First-principles data

r2SCAN predicts that NiZn₂ [P-62m] has a computed E_gap of 0.00 eV. r2SCANh gives In₁₂Ga₁₁Si₂P₂₃ [Cm] a computed E_gap of 1.41 eV.